{"compound": "wurtzite Zn0.67Mg0.33O with uncompensated vacancies on 2.08% of the O sites", "system": "stress-free, one quasi-random Zn32Mg16O47 cell, lowest unconstrained path found for polarization reversal in 48 formula units", "method": "r2SCAN+rVV10", "remark": "not checked against measurements; its saddle is one of uniform reversal", "transition-state energy for polarization switching, relative to the initial polar state [meV per formula unit]": 51.9}
{"compound": "Ge (germanium)", "system": "bismuth–vacancy pair (Bi(Ge)–V(Ge)), spin magnetic moments of 1 and 0 μB in charge states -2 and -3, respectively", "method": "HSE06 + one-dimensional multiphonon theory", "remark": "depends on the cell's size; other routes probably dominate; such values missed their lab check badly, and real capture can be far faster", "electron trapping cross-section at 300 K, direct multiphonon mechanism, trap charge -2 before capture [cm²]": 5.4e-18, "electron trapping cross-section at 150 K, direct multiphonon mechanism, trap charge -2 before capture [cm²]": 3.1e-19, "electron trapping cross-section at 450 K, direct multiphonon mechanism, trap charge -2 before capture [cm²]": 1.6e-17, "electron capture coefficient C_n at 300 K by direct multiphonon capture, initial charge state -2 [cm³/s]": 1.4e-10, "E_σ for electron capture near 300 K, initial charge state q = -2 [eV]": 0.08}
{"compound": "hydrolysis of the Si–Cl bond of SiCl3-Cl in water", "system": "microsolvated by 3 additional waters, in pure water, associative channel", "method": "ωB97M-V/C-PCM//B3LYP-D4", "remark": "this method missed its lab check", "ΔG_RC relative to isolated reactants (T = 25 °C) [kJ/mol]": 29.0, "Gibbs energy of activation Δ‡G for TS1 measured from the isolated reactants (formation of the Si-O bond, 25 °C) [kJ/mol]": 47.8, "G_rel of the 1st intermediate (adduct, T = 25 °C, referenced to separated reactants) [kJ/mol]": 20.4, "ΔG(separated reactants → TS2) at 25 °C (H transfer) [kJ/mol]": 28.0, "relative Gibbs energy of the adduct INT2 (25 °C, separated reactants as zero) [kJ/mol]": 11.0, "G_rel of the 3rd TS (Si-Cl bond-breaking step, T = 25 °C, zero at isolated reactants) [kJ/mol]": 14.3}
{"compound": "amorphous InGaZnO4 of low density (4.75 g/cm³)", "system": "O atom (bonded to 1 In, 1 Ga and 1 Zn at 1.79 to 2.11 Å), defect-free, quenched sample 5", "method": "r2SCAN with semicore states", "remark": "such values missed their lab check; a learned potential made the glass", "electric quadrupole coupling constant C_Q of the O-17 nucleus [MHz]": 5.24}